{"formula": "Cs2OS2Sn", "sg": "C2/m, #12", "xc": "r²SCAN+rVV10", "me* [m₀]": 0.47}
{"formula": "BiNaO3Sr", "sg": "P2_1/m, #11", "xc": "r²SCAN", "me* [m₀]": 0.92}
{"formula": "Br2FKMn", "sg": "P4/mmm, #123", "xc": "r²SCAN+U+rVV10", "me* [m₀]": 0.38}
{"formula": "Rb3(SeO4)F", "sg": "P-43m", "xc": "r²SCAN", "me* [m₀]": 0.56}